{"compound": "tetragonal Rh₄PtAl₅", "space_group": "P4/mmm", "method": "GGA-PBEsol", "volume per atom [A^3/atom]": 13.4}
{"compound": "Cs2Sr2PAs", "space_group": "P4mm", "method": "RS-DDH", "theoretical electronic band gap [eV]": 2.06}
{"compound": "rhombohedral KNa₂LaI₆", "space_group": "R3", "method": "SevenNet-l3i5+D3(BJ) (machine-learned potential)", "formation energy [eV atom⁻¹]": -1.67}
{"compound": "Fr2MnI2Cl4", "space_group": "I4/mmm", "system": "+0.5% biaxial strain in the (001) plane", "method": "r²SCAN+rVV10", "theoretical electronic band gap [eV]": 0.30}